optB88-vdW gives ordered Sn0.4Ge0.6Se0.2Te0.8 (R3m, rhombohedral) a harmonic average of the effective mass of holes over crystal directions of 0.386 m0.
DFT-PBEsol predicts that ZrBa2Li2Se3S2 (C2/m, monoclinic) has a harmonic average of the effective mass of holes over crystal directions of 0.510 m0, a G_Hill of 23.65 GPa, a modulus of elasticity (Hill average) of 59.74 GPa, a highest phonon frequency at q = 0 for the cell used in the calculation of 419.9 cm⁻¹, a polycrystalline Poisson's ratio ν (Hill average) of 0.263 and a polycrystalline longitudinal sound velocity of 3.975 km s⁻¹.
r2SCAN+SOC gives Au2ThCs2Se4 (C2/m, monoclinic) (remark: doubtful) a harmonic average of the effective mass of holes over crystal directions of 0.891 m0.
DFT-HSE06 predicts that La2H2Te2SeS (Pm, monoclinic) has a harmonic average of the effective mass of holes over crystal directions of 0.650 m0, a G_Hill of 15.54 GPa, a modulus of elasticity (Hill average) of 39.30 GPa, a highest phonon frequency at q = 0 for the cell used in the calculation of 2372 cm⁻¹, a polycrystalline Poisson's ratio ν (Hill average) of 0.265 and a polycrystalline longitudinal sound velocity of 3.139 km s⁻¹.
DFT-r2SCAN gives LuBiO4 (C2/c) (remark: doubtful: two programs disagree under PBEsol) a harmonic average of the effective mass of holes over crystal directions of 2.968 m0.
DFT-PBEsol predicts that W2MgBaO8 (I-4m2, tetragonal) (remark: doubtful) has a harmonic average of the effective mass of holes over crystal directions of 2.021 m0.
MN12-L predicts that MgCaS2 (P4/mmm, tetragonal) has a harmonic average of the effective mass of holes over crystal directions of 0.563 m0.
mTASK predicts that LiInO2 (lithium indium oxide) (P3m1, trigonal) (remark: doubtful) has a harmonic average of the effective mass of holes over crystal directions of 1.298 m0.
SG4 predicts that InAl3P2Sb2 (C2) has a harmonic average of the effective mass of holes over crystal directions of 0.239 m0.
DFT (LDA) gives SrBa2B2O6 (R-3m, rhombohedral) a harmonic average of the effective mass of holes over crystal directions of 1.601 m0, a G_Hill of 35.08 GPa, a modulus of elasticity (Hill average) of 93.22 GPa, an elastic modulus C11 of 190.7 GPa and an elastic modulus C12 of 89.82 GPa.
DFT-r2SCAN predicts that Li2TlAsS4 (I-42m) (remark: doubtful) has a harmonic average of the effective mass of holes over crystal directions of 0.746 m0.
DFT-r2SCAN gives PdTl2Cl6 (Fm-3m) a harmonic average of the effective mass of holes over crystal directions of 2.000 m0.